{"compound": "Ta2V3W6", "space_group": "C2/m", "method": "r2SCAN", "calculated band gap with spin-orbit coupling [eV]": 0.00}
{"compound": "Tl2Ho2USe6", "space_group": "C2/m", "method": "r2SCAN+rVV10", "field gradient Vzz (Tl) [×10²¹ V/m²]": -6.14, "field gradient's asymmetry (Tl)": 0.08}
{"compound": "monoclinic Cs3Ce2ScTe6", "space_group": "No. 12", "method": "HSE06", "calculated least direct gap [eV]": 2.49}
{"compound": "C10H10Cu3N4O12", "space_group": "P21/c", "method": "r2SCAN+rVV10", "mean Bader charge (Cu) [e]": 1.24, "mean Bader charge (C) [e]": 0.86, "mean Bader charge (O) [e]": -1.23, "mean Bader charge (N) [e]": -0.74, "mean Bader charge (H) [e]": 0.54}
{"compound": "monoclinic C16H9N3O2S2", "space_group": "No. 4", "method": "r2SCAN+rVV10", "electron mass (at 5° from [101]) [m_e]": 4.6, "electron mass (along b) [m_e]": 6.0, "electron mass (at 14° from [10−1]) [m_e]": 22}
{"compound": "tetragonal Mg30ZnSnO32", "space_group": "No. 123", "method": "r2SCAN", "energy above hull [meV/atom]": 65, "cohesive energy [eV/atom]": 5.11, "density [g/cm³]": 3.85, "formation energy with spin-orbit coupling [eV/atom]": -2.817}
{"compound": "Sr4Zr3O10", "space_group": "Pbca", "method": "r2SCAN", "distance to the next valence band [eV]": 0.00}
{"compound": "orthorhombic Cu5Au7Sn", "space_group": "No. 44", "method": "r2SCAN", "field gradient Vzz (Sn) [×10²¹ V/m²]": -6.88, "field gradient's asymmetry (Sn)": 0.82}